Simulation summary

Compound	Symmetry	System	Method	Remark	Result
cubic K2GeF6	Fm-3m	-	TM	-	calculated smallest direct gap 6.423 eV
orthorhombic Ba2TiSnO6	Amm2	-	TM	-	calculated largest spacing between adjacent energy levels near the Fermi level 2.503 eV; calculated ε(lowest unoccupied) − ε(highest occupied) 2.503 eV
trigonal Pt3SeS3Te2	P3m1	neutral lithium interstitial defect, 36-atom supercell	HSE06+D3(BJ)	-	average DOS within approximately ±0.4 eV of the Fermi level 0.252 states/eV per atom
orthorhombic CdHg3ZnSe5	Imm2	arsenic at the selenium position (site 4 of 5), 1-in-15 replacement	HSE	doubtful: it includes the strain energy of another functional's geometry	substitution energy E_sub 2.0 eV
triclinic WCr5	P-1	-	PET-OMat-S (machine-learned potential)	-	volume 12 Å³/atom
BaSrCd4	F-43m	-	r²SCAN	-	density 6.407 g/cc; mean distance to the closest neighbouring atom 3.317 Å; lattice constant a 8.876 Å; mean Cd–neighbor distance (6 nearest neighbors) 3.138 Å
monoclinic SrZn3	C2/m	aluminum at the zinc position (site 3 of 3), 1-in-27 replacement	r²SCAN	-	substitution energy E_sub -0.2 eV
tetragonal NbRu2Fe	P4/mmm	(110) face, slab thickness = 6.6 Å	r²SCAN	-	calculated band gap Eg 0.0 eV